DFT results

Compound & Space group & System & Functional & Result \\
\hline
As1 Bi2 I4 S4 Sb1 & Pm & - & GLLB-SC & m$_e$* 0.40 m₀ \\
tantalum disulphide & R$\bar{3}$m & 2D sheet, 1 layer thick & WC & calculated band gap E$_g$ 0.0 eV \\